optB86b-vdW predicts that monolayer SnSSe on monolayer GaSe, Se-Sn-S from the bottom, in AbbA AcB stacking (stacking listed bottom to top, anions in uppercase, layers strained to a common in-plane lattice constant) (remark: not checked against measurements; sensitive to the choice of valence shells) has an E − E(AbbA BaC) of 73.91 meV per unit cell and a d_int (distance between the layers' facing atomic planes) of 3.811 Å.
rev-vdW-DF2 predicts that an AbbA AcB-stacked antiparallel heterobilayer of MgCl2 on GaS (stacking listed bottom to top, anions in uppercase, layers strained to a common in-plane lattice constant) (remark: not checked against measurements) has an E − E(AbbA BaC) of 49.63 meV per unit cell, a d_int (distance between the layers' facing atomic planes) of 3.678 Å and a ΔV (top vacuum − bottom vacuum) of 47.6 mV.